Calculated properties

alpha-quartz O2Si [P3221], Zr-for-Si substitution next to the H interstitial, charge 0, spin 1/2, about C1 symmetry, nucleus: Si with 4 O at 1.61 to 1.62 Å, 4.93 Å from the atom with the most spin by PBEsol on HSE06 geometries (remark: this charge is never the stable one) → net unpaired spin inside the atomic Voronoi polyhedron 0.006 electrons
diamond cubic Si [Fd-3m], In on Si's site next to a vacancy of Si, charge -2, spin 1/2, about C2h symmetry, nucleus: Si with 3 Si at 2.34 to 2.39 Å and 1 In at 2.83 Å, with the most spin, mean of 4 alike by HSE06 → net unpaired spin inside the atomic Voronoi polyhedron 0.157 electrons, site-projected net spin of s character (PAW sphere) 0.019 electrons, p contribution to the site's PAW-sphere spin magnetisation 0.056 electrons